Within r2SCAN, an In atom (bonded to 6 O at 2.12 to 2.30 Å) in amorphous InGaZnO4 quenched at 3 K/ps (non-defective cell, melt-quench realization 5) (remark: such values missed their lab check, which had only other elements; a learned potential made the glass) is found to have a ¹¹⁵In quadrupolar coupling constant C_Q of 112 MHz and a quadrupole asymmetry parameter η of 0.55.